{"compound": "KAu2PSe4", "space_group": "I222", "system": "at 4.5 GPa", "method": "hybrid DFT (HSE06)", "calculated E_gap [eV]": 0.90}
{"compound": "Ca2PdN2", "space_group": "I4/mmm, tetragonal", "method": "DFT (LDA)", "E_f [eV atom⁻¹]": -0.79}
{"compound": "Ag2HgCl3I", "space_group": "P1", "method": "PET-OMat-S (machine-learned potential)", "remark": "without LO-TO splitting", "ω_max(Γ) [cm-1]": 213}
{"compound": "K2PtSe2", "space_group": "Immm, orthorhombic", "method": "DFT-PBEsol", "min. optical phonon freq. at Γ (imag. as negative) [cm-1]": 63.44, "mean high-frequency relative permittivity": 6.285, "long-wavelength refractive index n_∞ averaged over polarisation directions": 2.507}
{"compound": "HfWRuC", "space_group": "P-6m2, hexagonal", "method": "DFT (LDA)", "E_f [eV atom⁻¹]": -0.30}
{"compound": "HfTaTi4", "space_group": "C2/m, monoclinic", "method": "r2SCAN+SOC", "calculated E_gap [eV]": 0.00}
{"compound": "MgCd2Zn2Se5", "space_group": "Imm2", "method": "DD-RSH-CAM", "calculated lowest direct band-gap energy E_dir [eV]": 2.595}
{"compound": "LaPdCuZn", "space_group": "R3m, rhombohedral", "system": "ε_biax = -3.6% in the (11-20) plane, all other strains zero", "method": "DFT (r2SCAN)", "remark": "without LO-TO splitting", "ω_max(Γ) [cm-1]": 228}
{"compound": "MgRh3B", "space_group": "P63/mmc, hexagonal", "method": "hybrid DFT (HSE06)", "remark": "doubtful: it includes the strain energy of another functional's geometry", "E_f [eV atom⁻¹]": -0.52}
{"compound": "Ba2CdGa2O6", "space_group": "C2/m", "method": "r2SCAN+D3(BJ)-ATM", "V/N [Å3/atom]": 16.0}
{"compound": "Au2Cu3", "space_group": "I4/mmm, tetragonal", "method": "DFT-PBEsol", "remark": "doubtful: the cell is unstable against strain in DFT", "elastic constant C11 [GPa]": 160.8, "elastic constant C12 [GPa]": 177.2, "elastic constant C13 [GPa]": 164.5, "elastic constant C33 [GPa]": 195.7, "elastic constant C44 [GPa]": 87.52}
{"compound": "SnW2Se6", "space_group": "C2/m, monoclinic", "method": "HISS+SOC", "remark": "doubtful: so small a gap may close between the k-points", "calculated E_gap [eV]": 0.09}
{"compound": "NbV2C", "space_group": "Cmcm", "method": "PET-OMat-S (machine-learned potential)", "compression modulus [GPa]": 247}
{"compound": "CaO2", "space_group": "Immm, orthorhombic", "method": "hybrid DFT (HSE06)", "calculated E_gap [eV]": 4.25}
{"compound": "MgTiCuZn", "space_group": "F-43m", "system": "at 20 GPa", "method": "DFT (LDA)", "V/N [Å3/atom]": 12.5}
{"compound": "KRbTl2O2", "space_group": "Cm, monoclinic", "method": "DD-RSH-CAM", "calculated lowest direct band-gap energy E_dir [eV]": 3.208}
{"compound": "Na2ThBr6", "space_group": "P-31m", "method": "MACE-MPA-0+D3(BJ) (machine-learned potential)", "elastic constant C44 [GPa]": 4.45, "ν (Hill average)": 0.267}
{"compound": "Ra2YPO6", "space_group": "Fm-3m, cubic", "method": "DFT (r2SCAN)", "remark": "without LO-TO splitting", "ω_max(Γ) [cm-1]": 712}
{"compound": "Mo3Se2Te4", "space_group": "P3m1, trigonal", "method": "r2SCAN+rVV10", "mass per unit volume [g cm⁻³]": 7.164, "average nearest-neighbor distance ⟨d_NN⟩ [Å]": 2.658, "a [Å]": 3.457, "⟨d⟩ from the Mo site to its 6 NNs [Å]": 2.658}
{"compound": "MgPbZnSe3", "space_group": "P3m1, trigonal", "method": "BLYP", "remark": "doubtful", "effective mass of electrons [m0]": 0.25}
{"compound": "Ca6HfSe8", "space_group": "Fm-3m, cubic", "method": "MACE-MPA-0 (machine-learned potential)", "V/N [Å3/atom]": 27.9}
{"compound": "LiCo2IO6", "space_group": "R3, rhombohedral", "method": "hybrid DFT (HSE06)", "min. optical phonon freq. at Γ (imag. as negative) [cm-1]": 191.4}
{"compound": "Cu3PSe4", "space_group": "P-43m, cubic", "system": "(001) plane strained biaxially by +0.5%", "method": "hybrid DFT (HSE06)", "strain energy [meV atom⁻¹]": 0.237, "mean in-plane normal stress in the tension-positive convention [GPa]": 0.360}
{"compound": "TiSnO4", "space_group": "I-4m2, tetragonal", "method": "DFT-PBEsol", "min. optical phonon freq. at Γ (imag. as negative) [cm-1]": 101.7, "mean high-frequency relative permittivity": 5.348, "long-wavelength refractive index n_∞ averaged over polarisation directions": 2.313, "birefringence (n_e − n_o)": -0.073}